Computed values

Calculations on the reaction MoOS(g) + e⁻ → MoS⁺(g) + O⁻(g) + e⁻ with r2SCAN-D4//ωB97X-D3(BJ) (remark: not checked against measurements) yield a thermochemical threshold energy at 0 K of 12.40 eV.
Calculations on the electron-induced loss of a singly charged chlorine cation from gas-phase WCl(NH₂) leaving neutral W(NH₂) and 2 free electrons with ωB97M-V//ωB97X-D3(BJ) (remark: not checked against measurements; a ground state's spin is unsure) yield a thermochemical threshold energy at 0 K of 17.49 eV.
Calculations on the process e⁻ + Mo(NH₂)₂ → Mo(NH₂) + NH₂⁻ (dissociative attachment, gas phase) with CCSD(T)//ωB97X-D3(BJ) (remark: not checked against measurements; a structure keeps a stray imaginary mode) yield a thermochemical threshold energy at 0 K of 2.97 eV.
With B2GP-PLYP-D3(BJ)//ωB97X-D3(BJ), we obtain for the gas-phase dissociative ionization e⁻ + AsCl2(NEt2) → AsCl2 + NEt2⁺ (rearranged) + 2 e⁻ (remark: not checked against measurements) a thermochemical threshold energy at 0 K of 7.66 eV.
Calculations on the electron-induced loss of a singly charged hydrogen cation from gas-phase AsH₂(OH) leaving neutral AsH(OH) and 2 free electrons with PBE0-D3(BJ)//ωB97X-D3(BJ) (remark: not checked against measurements) yield a thermochemical threshold energy at 0 K of 16.46 eV.
Calculations on the reaction SiHI₂(g) + e⁻ → SiI₂⁺(g) + H⁻(g) + e⁻ with CCSD(T)//ωB97X-D3(BJ) (remark: not checked against measurements) yield a thermochemical threshold energy at 0 K of 10.06 eV.
Calculations on the gas-phase dissociative ionization e⁻ + BMe2(O2CH) → BMe(O2CH)⁺ + CH3 + 2 e⁻ with B2GP-PLYP-D3(BJ)//ωB97X-D3(BJ) (remark: not checked against measurements) yield a thermochemical threshold energy at 0 K of 10.50 eV.
Calculations on the gas-phase ion-pair process e⁻ + LaCl₂(SH) → LaCl₂⁺ + SH⁻ + e⁻ with PBE0-D3(BJ)//ωB97X-D3(BJ) (remark: not checked against measurements) yield a thermochemical threshold energy at 0 K of 7.67 eV.
Calculations on the gas-phase dissociative ionization e⁻ + AlCl2(NMe3) → AlCl(NMe3) + Cl⁺ + 2 e⁻ with PBE0-D3(BJ)//ωB97X-D3(BJ) (remark: not checked against measurements) yield a thermochemical threshold energy at 0 K of 16.83 eV.
Calculations on the gas-phase dissociative ionization e⁻ + AlFBr → AlBr + F⁺ + 2 e⁻ with r2SCAN-D4//ωB97X-D3(BJ) (remark: not checked against measurements) yield a thermochemical threshold energy at 0 K of 22.44 eV.
With ωB97M-V//ωB97X-D3(BJ), we obtain for the gas-phase dissociative ionization e⁻ + AlH(NHMe) → AlH⁺ + NHMe + 2 e⁻ (remark: not checked against measurements) a thermochemical threshold energy at 0 K of 10.79 eV.
With CCSD(T)//ωB97X-D3(BJ), we obtain for the gas-phase dissociative ionization e⁻ + ZrCl(OH)2 → ZrCl(OH)⁺ + OH + 2 e⁻ (remark: not checked against measurements) a thermochemical threshold energy at 0 K of 12.49 eV.
Calculations on the gas-phase dissociative ionization e⁻ + AuMe(PH3) → Au(PH3) + CH3⁺ + 2 e⁻ with r2SCAN-D4//ωB97X-D3(BJ) (remark: not checked against measurements) yield a thermochemical threshold energy at 0 K of 13.20 eV.
With CCSD(T)//ωB97X-D3(BJ), we obtain for the gas-phase ion-pair formation e⁻ + Rh(CO)(NH3) → Rh(CO)⁻ + NH3⁺ + e⁻ (remark: not checked against measurements) a thermochemical threshold energy at 0 K of 10.11 eV.
With B2GP-PLYP-D3(BJ)//ωB97X-D3(BJ), we obtain for the gas-phase dissociative ionization e⁻ + Co(CO)(NO)(SMe2) → Co(CO)(SMe2)⁺ + NO + 2 e⁻ (remark: not checked against measurements) a thermochemical threshold energy at 0 K of 7.40 eV.
With PBE0-D3(BJ)//ωB97X-D3(BJ), we obtain for the dissociative attachment of a free electron to CuFCl (gas phase, products CuCl⁻ and F) (remark: not checked against measurements) a thermochemical threshold energy at 0 K of 1.95 eV.
With r2SCAN-D4//ωB97X-D3(BJ), we obtain for dissociative electron attachment to gas-phase MoBr₅ yielding Br⁻ and MoBr₄ (remark: not checked against measurements) a thermochemical threshold energy at 0 K of -1.91 eV.
With CCSD(T)//ωB97X-D3(BJ), we obtain for the gas-phase dissociative electron attachment e⁻ + PH2Et → PH2 + C2H5⁻ (remark: not checked against measurements) a thermochemical threshold energy at 0 K of 3.14 eV.
Calculations on the electron-induced cleavage of a free Mo(PF₃)₄ molecule into neutral Mo(PF₃)₃, the PF₃⁺ fragment ion and 2 outgoing electrons with PBE0-D3(BJ)//ωB97X-D3(BJ) (remark: not checked against measurements) yield a thermochemical threshold energy at 0 K of 12.77 eV.
With ωB97M-V//ωB97X-D3(BJ), we obtain for the gas-phase electron–CrOBr₃ collision process yielding the CrOBr₂⁺ fragment ion, a neutral Br atom and 2 free electrons (remark: not checked against measurements; spin-contaminated) a thermochemical threshold energy at 0 K of 11.69 eV.
With CCSD(T)//ωB97X-D3(BJ), we obtain for the gas-phase electron–CBrI₃ collision process yielding the CBrI₂⁺ fragment ion, a neutral I atom and 2 free electrons a thermochemical threshold energy at 0 K of 9.15 eV.
Calculations on the gas-phase electron–SO(OH)₂ collision process yielding the S(OH)₂⁺ fragment ion, a neutral O atom and 2 free electrons (parent molecule: sulfurous acid) with B2GP-PLYP-D3(BJ)//ωB97X-D3(BJ) (remark: not checked against measurements) yield a thermochemical threshold energy at 0 K of 13.61 eV.
Calculations on the gas-phase dissociative electron attachment e⁻ + BMe2(StBu) → BMe(StBu) + CH3⁻ with ωB97M-V//ωB97X-D3(BJ) (remark: not checked against measurements) yield a thermochemical threshold energy at 0 K of 4.21 eV.
With ωB97M-V//ωB97X-D3(BJ), we obtain for dissociative electron attachment to gas-phase NbF₅ yielding F⁻ and NbF₄ (remark: not checked against measurements) a thermochemical threshold energy at 0 K of 1.90 eV.